- TaPbS2 (11-20) [P63/mmc, hexagonal], 8.2 Å thin film: r²SCAN+rVV10 (remark: doubtful) D(E) averaged from about 0.2 eV below to about 0.2 eV above EF 0.468 states/eV per atom